W5Ag (Cmmm, no. 65), under biaxial strain of -2% in the (001) plane by EAM (force field) → wavenumber of the lowest-lying optical phonon at the Brillouin zone centre (negative if imaginary) 115.3 cm^-1
BaZrF6 (Cmme, no. 67), +3% biaxial strain in (001), no Poisson relaxation by HSE → wavenumber of the lowest-lying optical phonon at the Brillouin zone centre (negative if imaginary) 47.15 cm^-1
Ti2Rh (I4/mmm, no. 139) by AM05 → wavenumber of the lowest-lying optical phonon at the Brillouin zone centre (negative if imaginary) 179.3 cm^-1
CaMn2P2 (P21/m, no. 11) by r²SCAN (remark: doubtful) → wavenumber of the lowest-lying optical phonon at the Brillouin zone centre (negative if imaginary) 112.3 cm^-1